Computed values

Formula  Symmetry  Case  Method  Result  experiment
rhombohedral Sc2BiAlO6  #146  -  PBEsol  harmonic mean of the directional hole effective masses 8.023 mₑ  -
rhombohedral Tl3AsO3  #160  -  HSE06  computed smallest direct gap 2.758 eV  -
Sn2OH2  C2/m  +1.5% biaxial strain in the (010) plane  PBE+D2  computed smallest direct gap 0.395 eV  -
orthorhombic BN  #42  biaxial ε∥ = -1.2%, (010) plane  rev-vdW-DF2  unit cell dimension a 2.482 Å; length of lattice vector b 6.550 Å; c 4.292 Å; mass per unit volume 2.362 g/cm3; average nearest-neighbor distance 1.432 Å; d_min(N–first shell) 1.432 Å  unstrained BN (cubic (borazon), F-43m): density = 3.45 g/cm³ (single crystal)
ZnMgGa2Ge2  P3m1  -  PBEsol  computed VBM–CBM gap 0.00 eV  -
NbWMo2  Pm  -2% biaxial strain in the (001) plane  PET-OMAD-S (machine-learned potential)  average volume per atom 15.6 Å³ per atom  -
PbSi4C3Ge2  R3m  at 6 GPa  r²SCAN+rVV10  unit cell dimension a 3.111 Å; c 51.27 Å; mass per unit volume 5.805 g/cm3; average nearest-neighbor distance 2.066 Å  -
monoclinic Ti2TaCo3  #8  -  r2SCAN  near-Fermi-level density of states (DOS, window half-width ≈ 0.4 eV) 0.877 states/eV per atom  -